DFT results

Calculations on interstitial H near the interface of nitrided SiO2 on the polar faces of 4H-SiC (3.5 Å into the amorphous SiO2 from interface 1, the Si face, (0001), of 4H-SiC against nitrided SiO2, bonded to 1 C at charge +1, bonded to 1 Si at charge -1) with hybrid DFT (HSE06) (remark: one site in one model; its depth differs with its charge; this method missed its lab check) yield a transition level above valence band of 4H-SiC (+1/-1) of 2.88 eV, a transition level below conduction band of 4H-SiC (+1/-1) of 0.26 eV, a transition level above valence band of amorphous SiO2 (+1/-1) of 5.40 eV and a transition level below conduction band of amorphous SiO2 (+1/-1) of 2.07 eV.